Simulation summary

P42/nmc-phase HfO2 whose cation sites are 18.8% Tb and whose O sites are 4.69% vacant, the vacancies compensating the dopant, fully relaxed, single Hf26Tb6O61 SQS
functional: r2SCAN+rVV10
remark: not checked against measurements; the tetragonal cell is distorted, and is tetragonal only on average; nearer to cubic than to tetragonal
mean optical dielectric constant: 4.62

polar orthorhombic (Pca21) ZrO2 with La on 3.12% of the cation sites and H on 1.56% of the anion sites, fully relaxed, single Zr31LaO63H SQS
functional: DFT (r2SCAN)
remark: not checked against measurements
mean optical dielectric constant: 5.03

tetragonal HfO2:Mg,Nb (P42/nmc, 3.12% Mg and 6.25% Nb relative to all cations), fully relaxed, single Hf29Nb2MgO64 SQS
functional: r2SCAN+rVV10
remark: not checked against measurements; the cell is held, and may deform if free
mean optical dielectric constant: 4.80

tetragonal P42/nmc Hf0.5Zr0.5O2 co-doped with La on 12.5% of cation sites and F on 6.25% of anion sites, fully relaxed, single Hf14Zr14La4O60F4 SQS
functional: r2SCAN+rVV10
remark: not checked against measurements; the tetragonal cell is distorted, and is tetragonal only on average
mean optical dielectric constant: 4.70

tetragonal HfO2:Ca,Ta (P42/nmc, 3.12% Ca and 6.25% Ta relative to all cations), fully relaxed, single Hf29Ta2CaO64 SQS
functional: hybrid DFT (HSE06)
remark: not checked against measurements; the tetragonal cell is distorted, and is tetragonal only on average
mean optical dielectric constant: 4.47

P21/c HfO2 with 6.25% of the cations replaced by Ba and 12.5% by Ta, fully relaxed, single Hf26Ta4Ba2O64 SQS
functional: r2SCAN+rVV10
remark: not checked against measurements
mean optical dielectric constant: 4.62

polar orthorhombic (Pca21) HfO2 with Ho on 12.5% of the cation sites and compensating vacancies on 3.12% of the O sites, stress-free, one quasi-random Hf28Ho4O62 cell
functional: r2SCAN+rVV10
remark: not checked against measurements
mean optical dielectric constant: 4.61

monoclinic (P21/c) HfO2 with Ca on 3.12% of the cation sites and Mo on 3.12% of the cation sites, stress-free, one quasi-random Hf30CaMoO64 cell
functional: r2SCAN+rVV10
remark: not checked against measurements
mean optical dielectric constant: 4.71

tetragonal (P42/nmc) Hf0.5Zr0.5O2 with K on 6.25% of the cation sites and compensating vacancies on 4.69% of the O sites, stress-free, one quasi-random Hf15Zr15K2O61 cell
functional: DFT-LDA
remark: not checked against measurements; the tetragonal cell is distorted, and is tetragonal only on average
mean optical dielectric constant: 5.15

tetragonal HfO2:Y,W (P42/nmc, 12.5% Y and 6.25% W relative to all cations), fully relaxed, single Hf26Y4W2O64 SQS
functional: r2SCAN+rVV10
remark: not checked against measurements; the tetragonal cell is distorted, and is tetragonal only on average
mean optical dielectric constant: 4.76

polar orthorhombic (Pca21) HfO2 with La on 6.25% of the cation sites and H on 3.12% of the anion sites, fully relaxed, single Hf30La2O62H2 SQS
functional: DFT (r2SCAN)
remark: not checked against measurements
mean optical dielectric constant: 4.71

P21/c ZrO2 with 6.25% of the cations replaced by Sr and 12.5% by Nb, fully relaxed, single Zr26Nb4Sr2O64 SQS
functional: hybrid DFT (HSE06)
remark: not checked against measurements
mean optical dielectric constant: 4.59

P21/c HfO2 with 9.38% of the cations replaced by Sc and 9.38% by V, fully relaxed, single Hf26Sc3V3O64 SQS
functional: hybrid DFT (HSE06)
remark: not checked against measurements
mean optical dielectric constant: 4.47

tetragonal (P42/nmc) Hf0.5Zr0.5O2 with Al on 3.12% of the cation sites and P on 3.12% of the cation sites, stress-free, one quasi-random Hf15Zr15AlPO64 cell
functional: DFT-LDA
remark: not checked against measurements; the cell is held, and may deform if free
mean optical dielectric constant: 5.27

polar o-HfO2 co-doped on the cation sublattice with Mg (6.25%) and W (6.25%), fully relaxed, single Hf28Mg2W2O64 SQS
functional: DFT (r2SCAN)
remark: not checked against measurements
mean optical dielectric constant: 4.78

polar orthorhombic (Pca21) Hf0.5Zr0.5O2 with Ca on 6.25% of the cation sites and Ta on 12.5% of the cation sites, stress-free, one quasi-random Hf13Zr13Ta4Ca2O64 cell
functional: r2SCAN+rVV10
remark: not checked against measurements
mean optical dielectric constant: 4.92

P42/nmc-phase HfO2 containing La on 12.5% of cation sites and compensating vacancies on 3.12% of O sites, with the dopants filling one adjacent cation plane after another normal to the polar phase's a axis, supercell of Hf28La4O62, σij = 0 for all components
functional: r2SCAN+rVV10
remark: not checked against measurements; the tetragonal cell is distorted, and is tetragonal only on average
mean optical dielectric constant: 4.69